Calculated properties

Compound & Symmetry & System & measured & Functional & Remark & Result \\
\hline
TaVNbWO8 & Imm2 & - & - & rev-vdW-DF2+U & - & D(E) averaged from about 0.4 eV below to about 0.4 eV above EF 0.294 states/eV per atom \\
Cu3Pt & Pm-3m & - & - & vdW-DF & - & D(E) averaged from about 0.4 eV below to about 0.4 eV above EF 0.364 states/eV per atom \\
Mn2IrPt & C2/m & - & - & PBEsol & not the ground state & D(E) averaged from about 0.4 eV below to about 0.4 eV above EF 1.129 states/eV per atom; DOS spin polarization near EF 25.29 %; max. atomic spin moment ms 1.555 Bohr magnetons \\
Ca2Mg2CdCuS6 & P31m & - & - & PBE & doubtful & D(E) averaged from about 0.4 eV below to about 0.4 eV above EF 0.332 states/eV per atom \\
fcc Au & - & - & shear modulus 27.6 GPa (fcc, 293 K), Young's modulus 81 GPa (fcc), C11 186 GPa (single crystal, 298 K, adiabatic), C12 157 GPa (single crystal, 298 K, adiabatic), C44 42 GPa (fcc, 298 K) & PBE & - & D(E) averaged from about 0.4 eV below to about 0.4 eV above EF 0.332 states/eV per atom; VRH shear modulus G 18.78 GPa; VRH Young's modulus 53.90 GPa; elastic stiffness c11 154.1 GPa; elastic stiffness c12 131.6 GPa; elastic stiffness c44 26.41 GPa \\
cubic ReO3 & - & substitutional vanadium on the Re site, 1 of 8 replaced & - & r²SCAN & - & D(E) averaged from about 0.4 eV below to about 0.4 eV above EF 0.224 states/eV per atom \\
SiGe5C2 & P-42m & substitutional In on the Ge site (next to 4 Ge), 1 of 20 replaced & - & LDA & - & D(E) averaged from about 0.4 eV below to about 0.4 eV above EF 0.192 states/eV per atom \\
IrTe2 & P-3m1 & Bi substituting for Ir, 1 in 9 & - & PBE+D3(BJ) & - & D(E) averaged from about 0.4 eV below to about 0.4 eV above EF 0.433 states/eV per atom \\
Nb2W2Mo & I4/mmm & - & - & r²SCAN & - & D(E) averaged from about 0.4 eV below to about 0.4 eV above EF 0.511 states/eV per atom \\
PtPdAlZn & Fmmm & - & - & LDA & - & D(E) averaged from about 0.4 eV below to about 0.4 eV above EF 0.305 states/eV per atom \\
NbMo2TiN4 & P2/m & substitutional W on the Mo site (site 2 of 2), 25% W doping & - & TPSS & - & D(E) averaged from about 0.4 eV below to about 0.4 eV above EF 0.337 states/eV per atom \\
Ta3TiC4 & Pm-3m & neutral Ti vacancy defect, periodic cell with 32 atoms & - & PBE & - & D(E) averaged from about 0.4 eV below to about 0.4 eV above EF 0.272 states/eV per atom \\
Hf2ZrCN2 & I4/mmm & - & - & LDA & - & D(E) averaged from about 0.4 eV below to about 0.4 eV above EF 0.228 states/eV per atom \\
Y4C4I3Br & - & ultrathin sheet & - & revPBE & doubtful & D(E) averaged from about 0.4 eV below to about 0.4 eV above EF 0.239 states/eV per atom \\
Li7Pb2 & Cmmm & neutral Li-on-Pb antisite (next to 13 Li and 1 Pb), 36-atom cell & - & r²SCAN+rVV10 & - & D(E) averaged from about 0.4 eV below to about 0.4 eV above EF 0.211 states/eV per atom \\
TaWSe4 & - & Sb substituting for Ta in a sheet, 25% Sb & - & PBEsol & doubtful: the average over energy may be far from the value at the Fermi level itself, and can even change the other way & D(E) averaged from about 0.4 eV below to about 0.4 eV above EF 0.300 states/eV per atom \\